Calculated properties

Task: estimate the VASP (PBE, k-mesh) result for ClV⁺ in 3C-SiC at (−1, −1, −1)% strain.
Answer: zero-phonon line 0.8268 eV, Huang–Rhys S factor 2.78 and Δμ_z -1.38 D